Formula & Symmetry & System & Theory & Remark & Electron effective mass [m0] \\
\hline
Y3CF5 & P-62m & under 6 GPa & PBEsol & - & 0.38 \\
YAl2BN4 & Cm & under 6 GPa & AM05 & - & 0.88 \\
Cu2InScO4 & P-3m1 & - & PW91 & - & 0.48 \\
SnZnO2 & P21/m & - & rVV10 & doubtful & 0.48 \\
Pb2TiHfO6 & Pmm2 & -3% biaxial strain in the (001) plane, other dimensions held & PBE & doubtful & 0.95 \\
ordered W0.5Mo0.5S2 & R3m & (0001) plane strained biaxially by +3%, remaining dimensions unchanged & LDA & - & 0.59 \\
ordered W0.5Mo0.5Se0.5S0.5Te & P3m1 & +1.6% uniaxial deformation along [11-20], cell otherwise fixed & rev-vdW-DF2 & - & 0.87 \\
ordered Ge1.5Si1.5N4 & R-3m & - & RPBE & - & 0.33 \\